crystal  system  theory  remark  result
V_O near the nitrided SiO₂/polar-face 4H-SiC interface  0.4 Å into the amorphous SiO2 from interface 1, the Si face, (0001), of 4H-SiC against nitrided SiO2, total charge +1, reaction: Si-H-Si → Si-Si + H on a nearby anion  HISS  one path at one site in one model; not checked against measurements  forward energy barrier 2.05 eV; backward barrier 1.42 eV; reaction energy (negative = exothermic) 0.63 eV
SiO₂ on Si(001), model 2  Si dangling bond (backed by three Si, a model of the Pb1 centre) near the interface, 1.1 Å into the Si from interface 2, total charge 0, reaction: Si• + HF → Si-F + H  RPBE  one path at one site in one model; the released atom ends up bonded, not free; an end point may not be fully relaxed; not checked against measurements  forward energy barrier 1.13 eV
a regular Si-O bond near the interface of amorphous HfO2 on amorphous SiO2  1.3 Å into the amorphous SiO2 from interface 1, total charge 0, reaction: among the atoms of Si-O + HCl, a step that breaks Cl-H and forms O-H and Si-Cl  RPBE  one path at one site in one model; a more direct path may be much lower; more than one step, with one saddle converged; not checked against measurements  forward energy barrier 2.66 eV
regular Hf–O bond near the a-HfO₂/monolayer MoS₂ interface  1.6 Å into the amorphous HfO2 from interface 1, total charge 0, reaction: Hf-O + H2 → Hf-H + H-O  RPBE  one path at one site in one model; not checked against measurements  forward energy barrier 0.58 eV; backward barrier 0.19 eV; reaction energy (negative = exothermic) 0.39 eV
a regular Si-O bond near the interface of SiO2 on the polar faces of Al0.25Ga0.75N  1.4 Å into the amorphous SiO2 from interface 2, the N face, (000-1), of Al0.25Ga0.75N against SiO2, total charge 0, reaction: Si-O + H2 → Si-H + H-O  HISS  one path at one site in one model; the bonds that change differ from those named; the reactants have a lower arrangement; not checked against measurements  forward energy barrier 2.96 eV